First-principles data

According to DD-PBE0 on HSE06 geometries, the point defect Zr<sub>i</sub> in silicon (Si) (charge +2, spin 1, about C3v symmetry, nucleus: Zr with 10 Si at 2.52 to 2.85 Å, part of the defect and with the most spin) has a site spin magnetisation (Voronoi-cell integration) of 0.579 electrons.